Compound  Space group  System  Theory  Result
PbIn2CaI5Br  P1, no. 1  -  r²SCAN  density 4.525 g/cm³; mean distance to the nearest neighbour 3.134 Å; lattice constant a 8.322 Å; lattice constant b 8.412 Å; lattice constant c 8.513 Å; mean distance from Br to its 4 nearest neighbours 3.193 Å
Al2GaInN4  P-42m, no. 111  -1% biaxial strain in the (001) plane  vdW-DF  volume 12.5 Å³ per atom